orthorhombic LaTi2O5 (Pmmn, no. 59) | r2SCAN+U | NN Ti–O separation 1.78 Å | NN La–O separation 2.49 Å